Calculated properties

We ran DFT-r2SCAN on an O atom (neighbours Zn at 1.90 Å (which has 3 O), In at 2.08 Å (5 O), In at 2.12 Å (6 O); 2.55 Å from the defect) at interstitial H (charge 0; as H on metal; nearest metals Zn at 1.7 Å, Zn at 2.0 Å, Ga at 2.7 Å, Zn at 2.9 Å and In at 3.2 Å) in InGaZnO4 in the amorphous phase (remark: a learned potential made the glass; this form is never the stable one in HSE06) and found that its isotropic ¹⁷O hyperfine constant a_iso is -22.6 MHz, its smallest-magnitude principal value of the ¹⁷O hyperfine tensor is -3.9 MHz, its ¹⁷O hyperfine principal value (intermediate in magnitude) is -4.0 MHz and its largest-magnitude principal value of the ¹⁷O hyperfine tensor is -59.9 MHz.